{"compound": "short-circuited TiN(111)/AlN(0001)/TiN(111) capacitor with a wurtzite film and Ti-terminated electrodes", "system": "8 cation planes thick, rock-salt TiN strained to fit the film, abrupt single-domain model, with 1/3 N added for each outermost cation at its top interface, polarized toward the top interface", "method": "PBEsol with a finer k-mesh on r2SCAN+rVV10 geometries", "remark": "the same calculation in HSE06 missed its lab check", "n-type SBH (polarization away from the interface) [eV]": 1.81, "n-type SBH (polarization into the interface) [eV]": 2.62, "Φp (P pointing away from the interface) [eV]": 2.44, "p-type Schottky barrier with polarisation pointing towards the interface [eV]": 1.63}
{"compound": "short-circuited W(110)/Hf0.5Zr0.5O2(001)/W(110) capacitor with a polar Pca2_1 film", "system": "8 cation planes thick, ordered alloy, bcc W strained to fit the film, abrupt single-domain model, polarization counted from cubic fluorite, with Ru in place of the metal of the electrode's first plane at its top interface, polarized away from the top interface", "method": "spin-polarized r2SCAN+rVV10 on geometries relaxed without spin", "remark": "the same calculation in HSE06 missed its lab check", "n-type SBH (polarization away from the interface) [eV]": 1.94, "n-type SBH (polarization into the interface) [eV]": 2.04, "Φp (P pointing away from the interface) [eV]": 2.66, "p-type Schottky barrier with polarisation pointing towards the interface [eV]": 2.56}